DFT results

platinum palladium silicide PtPdSi2 (Pmc21, orthorhombic), (0 1 0) slab, 18.0 Å slab / optB86b-vdW / work function 4.94 eV
TaSnS4 (P2/m), sheet, 2 layers / LDA / work function 5.81 eV
B2 MgRh, (1 1 0) slab, 6.6 Å slab / rVV10 / work function 4.58 eV
rutile-type rhodium dioxide, (1 1 0) slab, 12.7 Å slab / r2SCAN / work function 6.68 eV
Th-Al compound Th2Al (I4/mcm, tetragonal), (1 0 1) slab, 9.0 Å slab / r2SCAN / work function 3.19 eV
MoGeSi (I4mm, tetragonal), (1 1 0) slab, 7.0 Å slab / PBE / work function 4.21 eV
AlB2-type zirconium diboride, (11-20) slab, 4.7 Å slab / LDA / work function 4.33 eV [measured: ZrB2 (P6/mmm): work function 3.67 eV (extrapolated to 0 K; increases linearly with temperature, thermionic emission)]
TiGeSb, (100) film, about 7 Å thick, with Bi for the outermost Sb / PBEsol / work function 4.15 eV
barium copper arsenide BaCu2As2 (I4/mmm, tetragonal), (1 0 0) slab, 8.4 Å slab / r2SCAN+D3(BJ) / work function 4.16 eV
hafnium zirconium nitride HfZr2N3 (Pmmn, orthorhombic), (0 1 0) slab, 4.6 Å slab / r2SCAN / work function 2.63 eV
indium lithium oxide InLiO (P4/mmm, tetragonal), (1 1 0) slab, 4.1 Å slab / LDA / work function 4.06 eV
TiTaGe2Si2 (C2, monoclinic), (1 0 0) slab, 6.5 Å slab / PBE / work function 4.28 eV
HfNiGeSi (P21/m, monoclinic), (0 1 0) slab, 3.7 Å slab / PBEsol / work function 4.53 eV
SnSi2CGe2 (P3m1, trigonal), (11-20) slab, 7.5 Å slab / PBE (remark: doubtful) / work function 4.38 eV
PtNiGeSi (Pmm2), (110) surface, 4.7 Å film / PBEsol / work function 4.88 eV
hcp silver (P63/mmc, hexagonal), (10-10) slab, 4.9 Å slab / PBEsol / work function 4.43 eV [measured: Ag (phase not stated): work function 4.6 eV (polycrystal, Richardson value with fitted prefactor, thermionic emission)]
Ti-W compound TiW2 (Fmmm, orthorhombic), (0 0 1) slab, 13.3 Å slab / PBEsol / work function 5.12 eV
tantalum niobium carbide TaNbC (P3m1, trigonal), (11-20) slab, 9.3 Å slab / WC / work function 3.53 eV
hcp lead (P63/mmc, hexagonal), (0001) slab, 14.6 Å slab / PBE / work function 3.63 eV [measured: Pb (Fm-3m): work function 4.14 eV (photoelectric)]
B20 PtAl (P213, cubic), (0 0 1) slab, 7.4 Å slab / LDA / work function 4.82 eV
niobium tin sulfide NbSnS4 (C2/m, monoclinic), 2D sheet, 2-layer-thick film / PBE+D3(BJ) / work function 5.68 eV
TlBiTe2, (11-20) film, about 11 Å thick / PBE (remark: doubtful) / work function 4.14 eV
TiFeI6 (R3), sheet, 1 layer / LDA / work function 5.44 eV
AgCoAl (I4mm), (100) surface, 8.7 Å film / RPBE / work function 3.92 eV
TaSiC2 (P3m1, trigonal), (11-20) slab, 6.4 Å slab / PBE / work function 3.91 eV
titanium vanadium oxide TiVO4 (Cmmm, orthorhombic), (1 0 0) slab, 9.7 Å slab / PBEsol / work function 5.90 eV
C40 NbSi2 (P6422), (0001) surface, 4.4 Å film / vdW-DF-C09 / work function 4.28 eV [measured: NbSi2 (P6222): work function 4.19 eV (298 K)]
Zr-Ti compound ZrTi2 (P6/mmm, hexagonal), (10-10) slab, 16.1 Å slab / PBE / work function 3.54 eV
Cu-Ni-Sn compound CuNi3Sn2, (001) slab, approximately 13 Å in thickness, {001}-oriented in the parent tetragonal frame, silicon in place of the outermost tin / LDA / work function 4.56 eV
Mg-Al compound MgAl (R-3m, rhombohedral), (10-10) slab, 6.2 Å slab / PBE / work function 3.94 eV
Ru, (111) film, about 13 Å thick / PBEsol / work function 5.14 eV
NbSSe (R3m), sheet, 1 layer / vdW-DF (remark: doubtful) / work function 5.82 eV